Formula & Functional & Enthalpy of formation [eV per atom] \\
\hline
defect chalcopyrite CdIn$_{2}$Se$_{4}$ & PBEsol & -0.54 \\